SrPt2SiAl [I-4m2, no. 119] by hybrid DFT (HSE06) => lowest optical phonon frequency at Γ (imaginary shown as negative) 96.02 cm-1
GaMnSi [I4/mmm, no. 139], +1% biaxial strain parallel to (001) by DFT (r2SCAN) => lowest optical phonon frequency at Γ (imaginary shown as negative) 90.00 cm-1